DFT results

CsAg6La4Te10 (Amm2, No. 38) by a learned potential, on a structure that the potential relaxed and DFT didn't → volume of the MLFF-optimized structure without DFT optimization 32.73 Å^3/atom, E_f (MLIP energy and geometry, not DFT-relaxed) -0.981 eV/atom, MLP-predicted formation energy with respect to competing phases for a structure relaxed by the MLP only, without DFT 74 meV/atom
AcPS (Pnma, No. 62) by r²SCAN+rVV10 → net spin moment 0.00 Bohr magnetons per atom